{"formula": "Li2PbTeO6", "sg": "No. 146", "xc": "SevenNet-l3i5 (machine-learned potential)", "lowest ω_opt(Γ) (< 0 if imaginary) [cm^-1]": 136.0}
{"formula": "Na9Sn4", "sg": "No. 63", "xc": "DFT-PBEsol", "electronic density of states near the Fermi level (within about 0.4 eV) [states/eV per atom]": 0.277}